Computed values

crystal, system, theory, remark, result
α-cristobalite SiO2(101) surface with 4.9 Cl atoms per nm², "reaction MoCl5 → MoCl4* + Cl* (opening one of the surface's Si-O bonds), surface cell area 1.63 nm², p = 10 Pa", transition-state theory on rev-vdW-DF2//r²SCAN+rVV10, "this method missed its lab check on sticking probabilities; a lower path may exist; the product can fall back, so it assumes a further step that takes 1 s; with estimated vibrations", "log10 of the net rate per site in s⁻¹, ignoring competing reactions (150 °C) -36.6; log10 of the net rate per site in s⁻¹, ignoring competing reactions (250 °C) -29.9; log10 of the net rate per site in s⁻¹, ignoring competing reactions (350 °C) -26.2; log10 of the net rate per site in s⁻¹, ignoring competing reactions (450 °C) -24.2"
monoclinic HfO2(-111) hydroxylated to 2.3 OH/nm² at terminal sites and 2.3 OH/nm² at bridging sites, "reaction MoO2Cl2 → MoO2Cl* + Cl* at a full inhibitor layer of butanethiol (bound by BuSH + OH* → C4H9S* + H2O; 3.8 per nm²), surface cell area 1.31 nm², p = 10 Pa", transition-state theory on rev-vdW-DF2//r²SCAN+rVV10, "not checked against measurements; from a constrained structure, not a true saddle; in the adsorbed product the ligand only bridges to the surface; the product can fall back, so it assumes a further step that takes 1 s; the top may be a constrained point on the way into the layer; the top of the way in, as none of the reaction's own was located; with estimated vibrations", "log10 of the net rate per site in s⁻¹, ignoring competing reactions (250 °C) -4.2; log10 of the net rate per site in s⁻¹, ignoring competing reactions (400 °C) -6.2; log10 of the net rate per site in s⁻¹, ignoring competing reactions (550 °C) -7.5"
bare Ru(0001), "reaction HfCl4 → HfCl3* + Cl* at a full inhibitor layer of 1-octanethiol (bound by OctSH → C8H17S* + ½ H2; 5.7 per nm²), 1.57 nm² cell, gas at 10 Pa", transition-state theory on optB88-vdW//r²SCAN+rVV10, "not checked against measurements; from a constrained structure, not a true saddle; the final products' energy is unknown; the top may be a constrained point on the way into the layer; with estimated vibrations", "log10 of the net rate per site in s⁻¹, ignoring competing reactions (150 °C) -35.7; log10 of the net rate per site in s⁻¹, ignoring competing reactions (250 °C) -28.9; log10 of the net rate per site in s⁻¹, ignoring competing reactions (350 °C) -24.3"
clean TiN(100) surface, "reaction [C2H5S]* + Mo(CO)6 → [C2H5S]Mo(CO)5* + CO at a full inhibitor layer of ethanethiol (bound by EtSH → C2H5S* + ½ H2; 5.0 per nm²), surface cell area 1.78 nm², p = 10 Pa", transition-state theory on r²SCAN+rVV10, not checked against measurements; an unconfirmed saddle; its electronic state is in doubt; other bonds change too; with estimated vibrations, "log10 of the net rate per site in s⁻¹, ignoring competing reactions (150 °C) -15.1; log10 of the net rate per site in s⁻¹, ignoring competing reactions (250 °C) -12.6; log10 of the net rate per site in s⁻¹, ignoring competing reactions (350 °C) -10.8"
W(110) (clean surface), "reaction [C4H9S]* + HfCp(OMe)3 → OMe* + [C4H9S]Hf(C5H5)(OMe)2 (HfCp(OMe)3 = (cyclopentadienyl)trimethoxohafnium) at a full inhibitor layer of butanethiol (bound by BuSH → C4H9S* + ½ H2; 6.1 per nm²), less one molecule per cell,, surface cell area 1.48 nm², p = 10 Pa", transition-state theory on r²SCAN+rVV10, "not checked against measurements; from a constrained structure, not a true saddle; the final products' energy is unknown; the reference layer relaxed to a lower form; with estimated vibrations", "log10 of the net rate per site in s⁻¹, ignoring competing reactions (150 °C) -39.1; log10 of the net rate per site in s⁻¹, ignoring competing reactions (250 °C) -33.1; log10 of the net rate per site in s⁻¹, ignoring competing reactions (350 °C) -28.9"
Cu(111) (clean surface), "reaction C3H7O* + H2O → iPrOH + OH* at a full inhibitor layer of isopropanol (bound by iPrOH → C3H7O* + ½ H2; 3.4 per nm²), surface cell area 1.48 nm², p = 10 Pa", transition-state theory on r²SCAN+rVV10, this method missed its lab check on layers' densities and losses, "log10 of the net rate per site in s⁻¹, ignoring competing reactions (150 °C) 0.1; log10 of the net rate per site in s⁻¹, ignoring competing reactions (250 °C) 1.3; log10 of the net rate per site in s⁻¹, ignoring competing reactions (350 °C) 2.0; log10 of the net rate per site in s⁻¹, ignoring competing reactions (450 °C) 2.5"
hydroxylated hexagonal La2O3(0001) (10.0 OH/nm²), "reaction Ru(tmm)(CO)3 → RuC7H6O3* (in which the surface's O-H bond parts; Ru(tmm)(CO)3 = tricarbonyl(trimethylenemethane)ruthenium) at a full inhibitor layer of aniline (bound by aniline + OH* → C6H6N* + H2O; 3.3 per nm²), less one molecule per cell,, surface cell area 1.20 nm², p = 10 Pa", transition-state theory on optB88-vdW//r²SCAN+rVV10, "not checked against measurements; other bonds change too; the product can fall back, so it assumes a further step that takes 1 s; the slab has a lower form; the surface has many forms, and lower ones may exist; with estimated vibrations", "log10 of the net rate per site in s⁻¹, ignoring competing reactions (150 °C) -6.4; log10 of the net rate per site in s⁻¹, ignoring competing reactions (250 °C) -8.0; log10 of the net rate per site in s⁻¹, ignoring competing reactions (350 °C) -9.2"
"OH-terminated disordered RuO2 layer on Ru(0001) at 3.8 OH/nm², modelling native ruthenium oxide", "reaction Ru(EtCp)2 → C14H17Ru* + H* (by C-H scission, on the surface's metal atoms; Ru(EtCp)2 = bis(ethylcyclopentadienyl)ruthenium) at a full inhibitor layer of (dimethylamino)trimethylsilane (bound by SiMe3(NMe2) + H* → SiC3H9* + C2H7N; 2.5 per nm²), less one molecule per cell,, surface cell area 1.57 nm², p = 10 Pa", transition-state theory on r²SCAN+rVV10, "not checked against measurements; from a constrained structure, not a true saddle; one patch of a glass that a learned potential made; other bonds change too; the product can fall back, so it assumes a further step that takes 1 s; with estimated vibrations", "log10 of the net rate per site in s⁻¹, ignoring competing reactions (150 °C) -9.8; log10 of the net rate per site in s⁻¹, ignoring competing reactions (250 °C) -10.7; log10 of the net rate per site in s⁻¹, ignoring competing reactions (350 °C) -11.3"